Compound, Symmetry, Method, Result
Cs2CrSnCl6, I4/mmm, HSE06, E_form -1.6 eV/atom
ordered Cs0.5K0.5CdF3, "P4/mmm, tetragonal", HSE06, V/N 18 A^3/atom